Computed values

We ran r²SCAN+rVV10 on hexagonal wurtzite AlN containing yttrium on 25% of cation sites, arranged as whole columns along [0001] (variable-cell relaxation to zero stress, Al$_{36}$Y$_{12}$N$_{48}$ supercell) (remark: this method missed its lab check) and found that its electromechanical coupling kt² is 9.8 %. When the CH$_{3}$CH(a) → CH$_{2}$CH(a) + H(a) step on the C49-TiSi$_{2}$(021) slab terminated by Si (bulk cell with a < c < b) is calculated with optB88-vdW//rev-vdW-DF2 (remark: the same calculation in rev-vdW-DF2 missed its lab check), the activation barrier from the adsorbed reactant is 0.64 eV. We ran LAK + Boltzmann transport with a constant mean free path on SrTl$_{2}$ in #194 (cell and coordinates from the r²SCAN meta-GGA) (remark: the same calculation in r2SCAN missed its lab check) and found that its ordinary weak-field Hall coefficient at 295 K (negative if electron-like) (field along a) is -42.7 ×10⁻¹⁰ m³/C, its ordinary weak-field Hall coefficient at 295 K (negative if electron-like) (field along c) is -7.06 ×10⁻¹⁰ m³/C and its ordinary weak-field Hall coefficient at 295 K (negative if electron-like) (averaged over directions) is -30.8 ×10⁻¹⁰ m³/C. When the ionization of [VOF(OH)$_{2}$] in water to its conjugate base [VO$_{2}$F(OH)]⁻ and H⁺ is calculated with ωB97M-V/SMD//B3LYP-D4 with 12 explicit outer waters plus a DLPNO-CCSD(T) correction found without them (remark: the same calculation in ωB97M-V/SMD missed its lab check; the method's mean absolute error on like measurements is 1.9 log units; a large T1 diagnostic; a species often fell apart among outer waters), the pKa at 25 °C is -2.0. We ran r²SCAN+rVV10 on the reaction AlMe2(OiPr) → AlC4H10O* + CH3* (AlMe2(OiPr) = isopropoxodimethylaluminium) at a full inhibitor layer of bis(dimethylamino)dimethylsilane (bound by SiMe2(NMe2)2 → SiC4H12N* + C2H6N*; 1.3 per nm²) on clean (110) surface of tungsten (simulation cell cross-section 1.48 nm²) (remark: not checked against measurements; from a constrained structure, not a true saddle; the top may be a constrained point on the way into the layer) and found that its transition-state energy (relative to the separated reactants) is 0.07 eV and its shift of the transition-state energy by the inhibitor (inhibited less uninhibited surface, each at its best site) is 3.05 eV. We ran harmonic transition-state theory on optB88-vdW//rev-vdW-DF2 on dissociation of adsorbed Rh(CH$_{3}$C(O)CHC(CH$_{2}$)O) into Rh* and CH$_{3}$C(O)CHC(CH$_{2}$)O* on Rh(111) (remark: the same calculation in rev-vdW-DF2 missed its lab check on barriers) and found that its log10 of the forward rate constant in s⁻¹ (200 °C) is 5.3, its log10 of the forward rate constant in s⁻¹ (300 °C) is 6.6, its log10 of the forward rate constant in s⁻¹ (400 °C) is 7.6 and its log10 of the backward rate constant in s⁻¹ (300 °C, per site at unit coverages) is 10.1. We ran HSE06 on r²SCAN geometries on an O atom (bonded to 3 In and 1 Zn at 2.01 to 2.64 Å) in amorphous 1:1:2 indium-gallium-zinc oxide (quenched structure 5, no defects) (remark: such values missed their lab check; a learned potential made the glass) and found that its quadrupole coupling C_Q of ¹⁷O is -2.73 MHz. When an O vacancy (charge +1; the missing O was bonded to 1 In, 1 Ga and 2 Zn; nearest metals Ga at 1.8 Å, Zn at 2.1 Å, Zn at 2.1 Å, In at 2.7 Å and In at 3.2 Å) in InGaZnO$_{4}$ in the amorphous state is calculated with LAK on r²SCAN geometries (remark: not checked against measurements; a learned potential made the glass; this form is never the stable one in HSE06), the standard deviation of the whole ESR pattern from In, Ga and H hyperfine splittings is 49.7 mT, the standard deviation of the whole ESR pattern from In, Ga and H hyperfine splittings (without the nucleus that adds most) is 7.8 mT and the participation ratio of the spin (as a share of a cell of about 170 atoms) is 0.053. When an m-HfO$_{2}$ ($\bar{1}$11) slab in vacuum (P21/c, 10 cation layers) (uncovered surfaces) is calculated with r²SCAN+rVV10 (remark: this method missed its lab check), the change from the bulk in the spacing between cation layers 1 and 2 (counted from the surface, mean of both faces) is 0.5 %, the change from the bulk in the spacing between cation layers 2 and 3 (counted from the surface, mean of both faces) is 0.2 %, the change from the bulk in the spacing between cation layers 3 and 4 (counted from the surface, mean of both faces) is 0.1 %, the change from the bulk in the spacing between cation layers 4 and 5 (counted from the surface, mean of both faces) is 0.1 % and the change from the bulk in the spacing between cation layers 5 and 6 (counted from the surface, mean of both faces) is 0.1 %. We ran ωB97M-V//ωB97X-D3(BJ) on the gas-phase dissociative electron attachment e⁻ + MoOCl(OtBu) → MoCl(OtBu) + O⁻ (remark: not checked against measurements) and found that its thermochemical threshold energy at 0 K is 5.16 eV. We ran r²SCAN with HSE06 band edges on Ta on Ga's site in zinc-blende GaP in F-43m (remark: such peaks were too low in GaN) and found that its emission peak if radiative (electron capture at charge +1) is 1.32 eV. When the reaction CH3CH(CH3)NC(CH3)NC(CH2)CH2* → CH3C(CH3)NC(CH3)NC(CH2)CH2* + H* on Cu(111) is calculated with rev-vdW-DF2, the C-H distance in the transition state (breaking bond) is 1.84 Å, the magnitude of the transition state's imaginary frequency (rigid slab) is 603 cm-1, the net Bader charge on the adsorbate in the transition state is -0.69 e and the zero-point correction to the forward barrier is -0.20 eV. We ran rev-vdW-DF2 on a parallel bilayer of boron phosphide on WS2 sliding from AbA Bc to AbA Ca stacking (stacking sequence read from the bottom up, capital letters denote anions, lattice-matched by strain) (remark: not checked against measurements) and found that its lattice constant is 3.190 Å. We ran PBE0-D3(BJ)//ωB97X-D3(BJ) on gaseous Ru(EtCp)(CO)2 (name: dicarbonyl(ethylcyclopentadienyl)ruthenium) (remark: not checked against measurements) and found that its vertical ionization energy is 7.01 eV, its adiabatic ionization energy (the cation is rearranged) is 6.68 eV, its vertical electron affinity is 1.24 eV, its adiabatic electron affinity is 1.73 eV and its anion vertical detachment energy is 2.21 eV. When an isolated slab with 5 metal-atom layers built from bulk ferroelectric Pca21 ZrO$_{2}$ in the (111) orientation (polar axis along c, N-for-O substitution on the positive face and H⁺ adsorption on the negative face, 1 of each per 46 Å² cell) is calculated with r²SCAN+rVV10 (remark: not checked against measurements), the mean bond length in cation layer 1 (counted from the polarization's positive face) is 2.122 Å, the mean bond length in cation layer 2 (counted from the polarization's positive face) is 2.158 Å, the mean bond length in cation layer 3 (counted from the polarization's positive face) is 2.146 Å, the mean bond length in cation layer 4 (counted from the polarization's positive face) is 2.147 Å and the mean bond length in cation layer 5 (counted from the polarization's positive face) is 2.125 Å. We ran LDA on monoclinic (P21/c) ZrO2 with Y on 6.25% of the cation sites and Nb on 6.25% of the cation sites (clamped to the polar phase's (001) plane at 0% biaxial strain, in its own lowest orientation, one quasi-random Zr28Y2Nb2O64 cell) (remark: not checked against measurements) and found that its energy relative to the polar Pca21 film is -29.4 meV per formula unit.